Al4Ni5Mn [P4/mmm]; PBEsol+DMFT; long-time d-shell moment in the paramagnet (maximum over sites): 3.535 Bohr magnetons; maximum equal-time d-shell moment: 3.689 Bohr magnetons